Calculated properties

diplatinum silicide (space group I4/mmm, No. 139)
functional: LDA
remark: doubtful
density of states within about 0.4 eV of the Fermi level: 0.274 states/eV per atom

Hf3ZrRh2 (space group P4mm), W substituting for Zr, 1 in 4
functional: optB88-vdW
density of states within about 0.4 eV of the Fermi level: 0.706 states/eV per atom

MgCd6Se6Te (space group R3m, No. 160), neutral Mg_Cd center (site 5 of 6), supercell size: 42 atoms
functional: PBEsol
computed widest gap near the Fermi level: 0.474 eV
computed gap between filled and empty levels: 0.474 eV

CsCuS (space group Cmcm, No. 63), P_S center, 1-in-12 replacement
functional: r²SCAN+rVV10
substitution energy: 2.4 eV

UIrSn (space group P-62m, No. 189)
functional: HSE12s
net moment: 0.7 μB per atom

Ca2Cu2Ga (space group C2/c, No. 15)
functional: PET-MAD-S 1.6 (machine-learned potential)
bulk modulus: 53 GPa

HfIn2 (space group Cmmm), (010) surface, 20.2 Å film
functional: rMS-RPBEl
remark: doubtful: it includes the strain energy of another functional's geometry
surface energy: 1.1 J/m²

Sc6IrAg5 (space group Cmmm), (010) surface, 14.3 Å film
functional: r²SCAN
surface energy: 1.2 J/m²

Ca2Fe2Ge2N (space group C2/m, No. 12), C_N center, 1-in-4 replacement
functional: r²SCAN
density of states within about 0.4 eV of the Fermi level: 0.441 states/eV per atom

(10-10) Y2Zn6Ge3 surface (space group P-62m, No. 189), film thickness 12.9 Å
functional: PBEsol
density of states within about 0.2 eV of the Fermi level: 0.384 states/eV per atom

Yb3Pt4 (space group R-3, No. 148), Au_Pt center (site 1 of 3), 1-in-16 replacement
functional: HSE06
density of states within about 0.4 eV of the Fermi level: 1.360 states/eV per atom

Ca2RuRh3Si4 (space group P-4m2), neutral Rh interstitial, 30-atom cell
functional: HSE06
density of states within about 0.4 eV of the Fermi level: 0.294 states/eV per atom